1. Nb-Ru-Al compound NbRu$_3$Al$_2$ [Cmmm], +3.6% uniaxial strain along [001]: PBEsol volume 14 Å³ per atom
2. EuBi2O4Br [P4/mmm], -1.2% biaxial strain in the (001) plane: PBE strain normal to the (001) plane 0.902 %
3. NiZnInBi [P3m1]: SCAN density of states within about 0.2 eV of the Fermi level 0.373 states/eV per atom, mean Fermi velocity 8.219 10⁵ m/s
4. ZrTa$_2$VN$_4$ (zirconium tantalum vanadium nitride) [Cmmm], at 3 GPa: r2SCAN (remark: doubtful) net moment 0.0 μB per atom